DFT results

[r2SCAN] La2Pd4Al3Si (space group P-4m2): electron occupation of the 3p subshell per aluminum atom = 2.0, barycentre of the filled part of the Al 3p band referenced to the Fermi energy = -2.68 eV, electron occupation of the 3p subshell per silicon atom = 2.8, barycentre of the filled part of the Si 3p band referenced to the Fermi energy = -3.05 eV
[r2SCAN+rVV10] C10H16Br2N2O2S (space group P-1): electron occupation of the 2p subshell per nitrogen atom = 3.4, band center ε_2p − E_VBM of occupied N states = -5.05 eV, electron occupation of the 3p subshell per sulfur atom = 3.3, band center ε_3p − E_VBM of occupied S states = -4.48 eV, electron occupation of the 4p subshell per bromine atom = 5.4, band center ε_4p − E_VBM of occupied Br states = -0.85 eV
[r2SCAN+U] Y4NiMn3O12 (space group P-1): electron occupation of the 2p subshell per oxygen atom = 5.0, band center ε_2p − E_VBM of occupied O states = -3.88 eV
[r2SCAN] Cs2Nb4O11 (space group Imma): electron occupation of the 5p subshell per cesium atom = 6.0, band center ε_5p − E_VBM of occupied Cs states = -6.39 eV, electron occupation of the 4d subshell per niobium atom = 2.5, band center ε_4d − E_VBM of occupied Nb states = -3.31 eV, electron occupation of the 2p subshell per oxygen atom = 4.9, band center ε_2p − E_VBM of occupied O states = -1.98 eV
[r2SCAN] Cu2NiSe4 (space group P-1): electron occupation of the 3d subshell per copper atom = 9.6, barycentre of the filled part of the Cu 3d band referenced to the Fermi energy = -3.01 eV, electron occupation of the 3d subshell per nickel atom = 8.6, barycentre of the filled part of the Ni 3d band referenced to the Fermi energy = -2.56 eV, electron occupation of the 4p subshell per selenium atom = 4.5, barycentre of the filled part of the Se 4p band referenced to the Fermi energy = -3.72 eV
[r2SCAN] Ir3Te2Se6 (space group R-3): electron occupation of the 4p subshell per selenium atom = 4.2, barycentre of the filled part of the Se 4p band referenced to the Fermi energy = -4.47 eV
[r2SCAN+U] Ba3Mn2PtO9 (space group R-3m): electron occupation of the 5p subshell per barium atom = 5.9, band center ε_5p − E_VBM of occupied Ba states = -10.92 eV, electron occupation of the 3d subshell per manganese atom = 4.8, band center ε_3d − E_VBM of occupied Mn states = -4.06 eV, electron occupation of the 5d subshell per platinum atom = 7.6, band center ε_5d − E_VBM of occupied Pt states = -3.68 eV
[r2SCAN+U] Ba2AmMoO6 (space group C2/m): electron occupation of the 4d subshell per molybdenum atom = 3.5, barycentre of the filled part of the Mo 4d band referenced to the Fermi energy = -5.03 eV, electron occupation of the 2p subshell per oxygen atom = 4.9, barycentre of the filled part of the O 2p band referenced to the Fermi energy = -4.02 eV
[r2SCAN] Rb2K3IO6 (space group C2/m): electron occupation of the 2p subshell per oxygen atom = 5.1, band center ε_2p − E_VBM of occupied O states = -1.54 eV
[r2SCAN] YCuGa3 (space group I-4m2): electron occupation of the 4p subshell per gallium atom = 2.4, barycentre of the filled part of the Ga 4p band referenced to the Fermi energy = -3.62 eV
[r2SCAN+rVV10] BaAg2IrBr8 (space group P-1): electron occupation of the 4d subshell per silver atom = 9.8, barycentre of the filled part of the Ag 4d band referenced to the Fermi energy = -2.71 eV, electron occupation of the 5p subshell per barium atom = 6.0, barycentre of the filled part of the Ba 5p band referenced to the Fermi energy = -12.28 eV, electron occupation of the 5d subshell per iridium atom = 7.5, barycentre of the filled part of the Ir 5d band referenced to the Fermi energy = -2.54 eV
[r2SCAN+U] AgNi3(HPO4)2(PO4) (space group C2/c): electron occupation of the 3p subshell per phosphorus atom = 1.1, band center ε_3p − E_VBM of occupied P states = -6.22 eV, electron occupation of the 2p subshell per oxygen atom = 5.1, band center ε_2p − E_VBM of occupied O states = -4.05 eV
[r2SCAN] Ta5Nb (space group Cmmm): electron occupation of the 5d subshell per tantalum atom = 4.0, barycentre of the filled part of the Ta 5d band referenced to the Fermi energy = -1.71 eV, electron occupation of the 4d subshell per niobium atom = 4.4, barycentre of the filled part of the Nb 4d band referenced to the Fermi energy = -1.68 eV
[r2SCAN] YFe6Sn6 (space group P6/mmm): electron occupation of the 5p subshell per tin atom = 2.9, barycentre of the filled part of the Sn 5p band referenced to the Fermi energy = -3.79 eV
[r2SCAN+rVV10] Cs2Cd2SnTe4 (space group C2/m): electron occupation of the 5p subshell per cesium atom = 6.0, band center ε_5p − E_VBM of occupied Cs states = -9.07 eV, electron occupation of the 4d subshell per cadmium atom = 10, band center ε_4d − E_VBM of occupied Cd states = -8.91 eV, electron occupation of the 5s subshell per tin atom = 2.0, band center ε_5s − E_VBM of occupied Sn states = -5.60 eV
[r2SCAN+rVV10] Pb2Bi2Te5 (space group P-3m1): electron occupation of the 6s subshell per lead atom = 1.9, barycentre of the filled part of the Pb 6s band referenced to the Fermi energy = -8.02 eV, electron occupation of the 6p subshell per lead atom = 2.0, electron occupation of the 6s subshell per bismuth atom = 2.0, barycentre of the filled part of the Bi 6s band referenced to the Fermi energy = -11.68 eV, electron occupation of the 6p subshell per bismuth atom = 2.6